First-principles data

trigonal In2AsSb (space group P3m1), pressure: 4.5 GPa by PBEsol → lowest optical phonon at the zone centre (negative if imaginary) 19.75 cm⁻¹
trigonal Zr2Hf3Se10 (space group P-3m1), +0.5% equibiaxial strain in (0001) by MACE-MPA-0+D3(BJ) (machine-learned potential) → lowest optical phonon at the zone centre (negative if imaginary) 12.53 cm⁻¹
antiperovskite Ca3PbO (space group Pm-3m) by PET-MAD-S 1.6 (machine-learned potential) → lowest optical phonon at the zone centre (negative if imaginary) 108.0 cm⁻¹
double perovskite NbYBa2O6, +1.5% biaxial strain in (110), no Poisson relaxation by PBE → lowest optical phonon at the zone centre (negative if imaginary) -78.93 cm⁻¹, mean electronic relative permittivity 4.796, long-wavelength refractive index (mean over directions) 2.190
tetragonal WSi2, -3.6% biaxial strain in (001), no Poisson relaxation by PBEsol (remark: doubtful: differences from other cells or methods may come from unequal k-meshes, smearings or other settings) → lowest optical phonon at the zone centre (negative if imaginary) 308.3 cm⁻¹
D022 Al3Ta, -1% uniaxial deformation along [001] by PET-OMat-S (machine-learned potential) → lowest optical phonon at the zone centre (negative if imaginary) 170.2 cm⁻¹
rhombohedral TlScSe2 (space group R-3m), -2.4% uniaxial deformation along [0001] by PBE → lowest optical phonon at the zone centre (negative if imaginary) 47.37 cm⁻¹
trigonal GaBNP (space group P3m1) by PBE → lowest optical phonon at the zone centre (negative if imaginary) 158.1 cm⁻¹
CuAu-ordered InGaSb2 (space group P-4m2), +0.5% biaxial strain in the (001) plane by CHGNet 0.3.0 (machine-learned potential) → lowest optical phonon at the zone centre (negative if imaginary) 35.76 cm⁻¹
rhombohedral TiMg2SiO6 (space group R3) by SevenNet-0 (machine-learned potential) → lowest optical phonon at the zone centre (negative if imaginary) 196.5 cm⁻¹
tetragonal ZnCdMg2O4 (space group P4/mmm), -0.5% equibiaxial strain in (100) by PBE → lowest optical phonon at the zone centre (negative if imaginary) 108.9 cm⁻¹
wurtzite ZnTe, +1.6% equibiaxial strain in (0001) by PBE → lowest optical phonon at the zone centre (negative if imaginary) 36.92 cm⁻¹
CsCl-type AlSc, +3% equibiaxial strain in (111) by PET-OMAD-S (machine-learned potential) → lowest optical phonon at the zone centre (negative if imaginary) 255.6 cm⁻¹
tetragonal HfSrO3 by vdW-DF → lowest optical phonon at the zone centre (negative if imaginary) -82.35 cm⁻¹
γ-GaSe (space group R3m), -0.75% equibiaxial strain in (0001) by rVV10 → lowest optical phonon at the zone centre (negative if imaginary) 54.50 cm⁻¹
Pt2Si (space group I4/mmm), +3.6% biaxial strain in the (110) plane by PBEsol → lowest optical phonon at the zone centre (negative if imaginary) 107.0 cm⁻¹